optB88-vdW//rev-vdW-DF2 gives the reaction Rh(EtCp)(cod)* + O* → Rh(EtCp)* + cyclo[CH(O)CH2CH2CHCHCH2CH2CH]* on Rh(211) (cod: 1,5-cyclooctadiene) (remark: this method puts whole depositions too far uphill; an adsorbate's ring lies on the surface, and has nearly left its metal) a ΔE of reaction with adsorbates at infinite separation of -0.84 eV. rev-vdW-DF2//r2SCAN+rVV10 predicts that the reaction O-AlMe(OH)* + H2O → O-Al(OH)2* + CH4 (co-reactant's ligand exchange; following O-H* + AlMe3 → O-AlMe2* + CH4 and then O-AlMe2* + H2O → O-AlMe(OH)* + CH4; the grafted Al is bonded to one O and one OH of the surface) on α-cristobalite SiO2(101) with a single-silanol density of 4.9 nm⁻² (1.63 nm² cell) (remark: not checked against measurements) has a reaction energy with reactants and products at infinite separation of -1.28 eV, an overall reaction energy at the most favourable site found (isolated reactants → isolated products) of -1.40 eV, an E(adsorbed products before desorption) − E(separated reactants) of -1.42 eV and a desorption energy E_des of the gaseous product of 0.15 eV.